DFT results

* amorphous InGaZnO4 (cooled at 3 K/ps), O atom (bonded to 1 In and 3 Zn; 2.79 Å from the defect) at an O vacancy (charge +2; the missing O was bonded to 3 In; nearest metals In at 2.2 Å, In at 2.3 Å, In at 2.4 Å, Zn at 2.8 Å and Ga at 3.4 Å): LAK on r2SCAN geometries (remark: such values missed their lab check; a learned potential made the glass; includes a lasting rearrangement of the glass; the sign means little, as η is near 1) ¹⁷O QCC (C_Q) 2.63 MHz
* amorphous In-Ga-Zn-O (In:Ga:Zn = 3:1:2), O atom (bonded to 4 Zn at 1.94 to 1.99 Å), pristine structure from quench run 3: r2SCAN with semicore states (remark: such values missed their lab check; a learned potential made the glass; the sign means little, as η is near 1) ¹⁷O QCC (C_Q) 0.65 MHz
* amorphous In2O3 (a-In2O3), O atom (bonded to 3 In; 3.05 Å from the defect) at an O vacancy (charge 0; the missing O was bonded to 3 In; nearest metals In at 1.7 Å, In at 2.0 Å, In at 2.6 Å, In at 3.8 Å and In at 3.8 Å): r2SCAN meta-GGA (remark: such values missed their lab check; a learned potential made the glass; it may ionize in a larger cell) ¹⁷O QCC (C_Q) 5.85 MHz, quadrupole asymmetry parameter η 0.43
* amorphous In-Ga-Zn-O (In:Ga:Zn = 3:1:1), O atom (bonded to 2 In and 1 Zn; 2.73 Å from the defect) at an O vacancy holding two H (charge 0; as two H on metals; the missing O was bonded to 2 In and 2 Zn; nearest metals Zn at 1.9 Å, In at 2.2 Å, Zn at 2.5 Å, In at 2.5 Å and Zn at 3.0 Å): r2SCAN meta-GGA (remark: such values missed their lab check; a learned potential made the glass; the sign means little, as η is near 1) ¹⁷O QCC (C_Q) 3.03 MHz, quadrupole asymmetry parameter η 0.93
* amorphous In-Ga-Zn-O (In:Ga:Zn = 5:1:6), O atom (bonded to 2 In and 2 Zn; 3.16 Å from the defect) at an O vacancy (charge 0; the missing O was bonded to 3 In and 1 Zn; nearest metals In at 1.5 Å, Zn at 1.8 Å, In at 2.3 Å, In at 2.9 Å and Zn at 3.3 Å): HSE06 on r2SCAN geometries (remark: such values missed their lab check; a learned potential made the glass) ¹⁷O QCC (C_Q) -3.03 MHz
* amorphous In-Ga-Zn-O (In:Ga:Zn = 4:1:1), O atom (bonded to 4 In; 2.81 Å from the defect) at interstitial H (charge -1; as a hydroxyl; nearest metals In at 2.4 Å, In at 2.4 Å, In at 2.5 Å, In at 2.9 Å and Ga at 3.0 Å): LAK on r2SCAN geometries (remark: such values missed their lab check; a learned potential made the glass; metals trap two of the electrons, and in HSE06 such forms are almost never as stable as charge +1; includes a lasting rearrangement of the glass) ¹⁷O QCC (C_Q) -2.20 MHz
* amorphous In-Ga-Zn-O (In:Ga:Zn = 2:1:2), O atom (bonded to 1 In and 3 Zn; 3.83 Å from the defect) at interstitial H (charge -1; as H on metal; nearest metals In at 1.8 Å, Zn at 1.8 Å, In at 3.0 Å, Zn at 3.1 Å and Zn at 3.2 Å): LAK on r2SCAN geometries (remark: such values missed their lab check; a learned potential made the glass; usually not the lowest form at this charge; the sign means little, as η is near 1) ¹⁷O QCC (C_Q) -3.22 MHz
* a-In-Ga-O (cation ratio In:Ga = 1:1), O atom (bonded to 2 In and 1 Ga; to 3 In and 1 Ga without the defect; 2.29 Å from the defect) at an O vacancy holding one H (charge +1; as H on metal; the missing O was bonded to 3 In; nearest metals In at 2.0 Å, In at 2.2 Å, In at 2.5 Å, Ga at 3.4 Å and In at 3.4 Å): LAK on r2SCAN geometries (remark: such values missed their lab check; a learned potential made the glass) ¹⁷O QCC (C_Q) 3.65 MHz
* a-In-Zn-O (cation ratio In:Zn = 1:2), O atom (bonded to 1 In and 3 Zn; 2.62 Å from the defect) at an O vacancy holding one H (charge +1; as H on metal; the missing O was bonded to 1 In and 3 Zn; nearest metals Zn at 1.6 Å, Zn at 2.3 Å, In at 2.3 Å, Zn at 2.9 Å and Zn at 3.6 Å): LAK on r2SCAN geometries (remark: such values missed their lab check; a learned potential made the glass; includes a lasting rearrangement of the glass) ¹⁷O QCC (C_Q) 1.24 MHz
* amorphous In-Ga-Zn-O (In:Ga:Zn = 2:2:1), O atom (bonded to 2 In and 1 Zn at 1.93 to 2.18 Å), pristine structure from quench run 7: HSE06 on r2SCAN geometries (remark: such values missed their lab check; a learned potential made the glass) ¹⁷O QCC (C_Q) 4.52 MHz
* amorphous In-Ga-Zn-O (In:Ga:Zn = 4:2:3), O atom (neighbours Zn at 1.93 Å (which has 4 O), Zn at 1.99 Å (4 O), Zn at 2.00 Å (4 O), In at 2.14 Å (5 O); 2.71 Å from the defect) at interstitial H (charge -1; as H on metal; nearest metals Zn at 1.8 Å, In at 1.9 Å, Zn at 3.0 Å, Zn at 3.1 Å and In at 3.2 Å): LAK on r2SCAN geometries (remark: such values missed their lab check; a learned potential made the glass; usually not the lowest form at this charge) ¹⁷O QCC (C_Q) 1.73 MHz, quadrupole asymmetry parameter η 0.47